DFT results

Formula, Case, Functional, Remark, ⁷¹Ga C_Q [MHz], EFG asymmetry parameter η
a-InGaZnO4 obtained at a quenching rate of 3 K ps⁻¹, "Ga atom (bonded to 5 O; to 4 O without the defect; 2.34 Å from the defect) at interstitial H (charge +1; as a hydroxyl; nearest metals Ga at 2.3 Å, Ga at 2.6 Å, In at 2.8 Å, Zn at 2.9 Å and In at 3.0 Å)", r2SCAN, such values missed their lab check; a learned potential made the glass; includes a lasting rearrangement of the glass, -18.5, 0.59